DFT results

Within r²SCAN, CdPbS₂ [No. 166] is found to have a mass per unit volume of 6.82 g/cm3 and a formation energy with respect to competing phases of 56 meV per atom.